Calculations on p-type transport in LiH₃As₂O₇ (C2/m, no. 12) with HSE06+SOC (remark: The holes are so heavy that they may hop rather than move in bands, which the calculation assumes) yield a thermoelectric power at 600 K and a carrier density of 1e+18 cm⁻³ of 834 μV/K, a thermoelectric power at 600 K and a carrier density of 1e+19 cm⁻³ of 636 μV/K, a thermoelectric power at 600 K and a carrier density of 1e+20 cm⁻³ of 438 μV/K and a thermoelectric power at 600 K and a carrier density of 1e+21 cm⁻³ of 246 μV/K.
With HSE06+SOC, we obtain for electrons in the conduction band of Sr₂GeSe₂S₂ (Ama2, no. 40) a thermoelectric power at 600 K and a carrier density of 1e+21 cm⁻³ of -32 μV/K.